According to r²SCAN+rVV10, a neutral Zn-on-Al antisite (next to 4 Ag, 3 Al and 5 Zn) in Ag3Zn4Al4 in P-1 (33-atom cell, from the pure elements) has a formation energy E_f of 0.0 eV.
At the HSE06 level, a neutral Pd self-interstitial in orthorhombic PdRb₂F₃Cl in Amm2, No. 38 (28-atom cell, μ_i = μ_i(pure element)) (remark: doubtful: it includes the strain energy of another functional's geometry) shows a formation energy E_f of 1.5 eV.
According to r²SCAN+D3(BJ)-ATM, a neutral missing Na atom in trigonal sodium hexafluoroiridate(IV) in P3̄1m, No. 162 (27-atom cell, μ_i = μ_i(pure element)) has a formation energy E_f of 4.3 eV.
At the SevenNet-0 (machine-learned potential) level, a neutral C vacancy (site 2 of 3) in Ti5TaC5 in P-1 (33-atom cell, from the pure elements) shows a formation energy E_f of 1.8 eV.
At the r²SCAN+rVV10 level, a neutral Zr vacancy in ScZr2InN in P4/mmm (30-atom cell, from the pure elements) shows a formation energy E_f of 1.4 eV.
According to PBEsol, neutral Ru on the Ti site in hexagonal Sn₃Ru₂Ti₃ in P6̄2m, No. 189 (24-atom cell, μ_i = μ_i(pure element)) has a formation energy E_f of 1.7 eV.
According to r²SCAN+D3(BJ)-ATM, a neutral missing As atom (4-fold site) in tetragonal Zn₂Mg₂CsAs₃ in P4̄m2, No. 115 (32-atom cell, μ_i = μ_i(pure element)) has a formation energy E_f of 2.7 eV.
According to r2SCAN, neutral Ni on the Cr site in orthorhombic CrNiNa₂F₇ in Imma, No. 74 (44-atom cell, μ_i = μ_i(pure element)) (remark: not the ground state) has a formation energy E_f of 4.4 eV.
According to HSE06, a neutral O interstitial defect in tetragonal Pd₉MnSc₂ in P4/mmm, No. 123 (24-atom cell, μ_i = μ_i(pure element)) (remark: doubtful: it includes the strain energy of another functional's geometry) has a formation energy E_f of -0.5 eV.
At the r2SCAN level, neutral Pt on the Te site in trigonal BiPt₂Te₃ in P3̄m1, No. 164 (36-atom cell, μ_i = μ_i(pure element)) shows a formation energy E_f of 1.3 eV.
According to PBEsol, neutral Ga on the Hf site (site 1 of 2) in hexagonal SnGaHf₄N₂ in P6̄m2, No. 187 (32-atom cell, μ_i = μ_i(pure element)) (remark: doubtful) has a formation energy E_f of 3.4 eV.
At the PBEsol level, neutral Al on the Au site (12-fold site) in hexagonal Al₃Au₇ in P6₃mc, No. 186 (in the aluminum-rich limit, using a cell of 40 atoms) (remark: doubtful) shows a formation energy E_f of -0.2 eV.
At the MACE-MPA-0 (machine-learned potential) level, a neutral missing Te atom in rock-salt lead telluride (in the tellurium-rich limit, using a cell of 32 atoms) (remark: doubtful) shows a formation energy E_f of 1.7 eV.
At the r2SCAN level, a neutral P self-interstitial in orthorhombic Ga₃BP₄ in Amm2, No. 38 (32-atom cell, μ_i = μ_i(pure element)) shows a formation energy E_f of 1.2 eV.
According to HSE06, neutral S on the Te site in trigonal Zn₂HgS₂Te in P3m1, No. 156 (24-atom cell, μ_i = μ_i(pure element)) (remark: doubtful: it includes the strain energy of another functional's geometry) has a formation energy E_f of -0.8 eV.
According to r2SCAN, a neutral missing Au atom in orthorhombic AuPd₂Ba₅ in Fmmm, No. 69 (32-atom cell, μ_i = μ_i(pure element)) has a formation energy E_f of 1.9 eV.
At the HSE06 level, neutral Te on the Se site in rhombohedral Mo₂S₂SeTe in R3m, No. 160 (24-atom cell, μ_i = μ_i(pure element)) (remark: doubtful: it includes the strain energy of another functional's geometry) shows a formation energy E_f of 0.7 eV.
According to r²SCAN+SOC, a neutral F self-interstitial in rhombohedral NbZnF₆ in R3̄, No. 148 (32-atom cell, μ_i = μ_i(pure element)) (remark: doubtful: it includes the strain energy of another functional's geometry) has a formation energy E_f of -4.1 eV.
According to optB88-vdW, neutral Zn on the Mg site (4-fold site) in orthorhombic Sn₂ZnMg₃O₈ in Imm2, No. 44 (28-atom cell, μ_i = μ_i(pure element)) (remark: doubtful: it includes the strain energy of another functional's geometry) has a formation energy E_f of 2.8 eV.
According to HSE06, a neutral Si-on-Ni antisite in Ca3Ni4Si4 in I-43m (33-atom cell, from the pure elements) (remark: doubtful: it includes the strain energy of another functional's geometry) has a formation energy E_f of 0.8 eV.
At the HSE06 level, neutral Te on the Se site in a sheet of TiZrSe₂Te₂ (36-atom cell, μ_i = μ_i(pure element)) (remark: doubtful: it includes the strain energy of another functional's geometry) shows a formation energy E_f of 0.7 eV.
According to r2SCAN, a neutral Ga vacancy (site 5 of 5) in In2Ga5P2As5 in Cm (42-atom cell, from the pure elements) has a formation energy E_f of 3.8 eV.
According to r2SCAN, neutral As on the P site in tetragonal In₄P₂AsSb in P4̄m2, No. 115 (32-atom cell, μ_i = μ_i(pure element)) has a formation energy E_f of -0.1 eV.
At the LDA level, neutral Sn on the Ta site (site 2 of 2) in tetragonal SnTa₃ in P4/mmm, No. 123 (in the tantalum-rich limit, using a cell of 32 atoms) (remark: doubtful: it includes the strain energy of another functional's geometry) shows a formation energy E_f of 0.3 eV.
At the SevenNet-0 (machine-learned potential) level, a neutral V-on-Ru antisite in V2MoRu in P4/mmm (32-atom cell, from the pure elements) shows a formation energy E_f of 0.1 eV.
At the BEEF-vdW level, a neutral missing Au atom (site 3 of 3) in tetragonal ZnAu₃Sc₂Mg₂ in P4̄m2, No. 115 (32-atom cell, μ_i = μ_i(pure element)) (remark: doubtful: it includes the strain energy of another functional's geometry) shows a formation energy E_f of 2.0 eV.
At the r2SCAN level, a neutral C interstitial in Mg3Pt12Ge in P4/mmm (32-atom cell, from the pure elements) shows a formation energy E_f of 1.4 eV.
At the r2SCAN level, a neutral missing Hf atom in cubic ZrHf₃N in Pm3̄m, No. 221 (35-atom cell, μ_i = μ_i(pure element)) shows a formation energy E_f of 3.8 eV.
According to PBEsol, a neutral missing Mo atom (next to 4 Se and 2 Te) in monoclinic Mo₃WSe₇Te in Pm, No. 6 (24-atom cell, μ_i = μ_i(pure element)) (remark: doubtful: it includes the strain energy of another functional's geometry) has a formation energy E_f of 4.1 eV.
According to LDA, a neutral S vacancy (site 1 of 7) in P2S7 in P-1 (36-atom cell, P-rich) (remark: doubtful: it includes the strain energy of another functional's geometry) has a formation energy E_f of 1.4 eV.
According to PBEsol, a neutral missing Ni atom (site 4 of 5) in tetragonal ordered Ni₇Ga₀.₅Al₀.₅ in P4/mmm, No. 123 (32-atom cell, μ_i = μ_i(pure element)) has a formation energy E_f of 1.8 eV.
At the PET-OMAD-S (machine-learned potential) level, a neutral missing Ge atom in tetragonal Ga₂GeBi in I4̄2d, No. 122 (32-atom cell, μ_i = μ_i(pure element)) shows a formation energy E_f of 1.2 eV.